According to optB88-vdW, TaNbGaB (Cm, #8) (remark: doubtful: it includes the strain energy of another functional's geometry) has an energy relative to the composition-weighted average of Ta2GaB and Nb2GaB in their R3m forms of -0.483 meV/atom.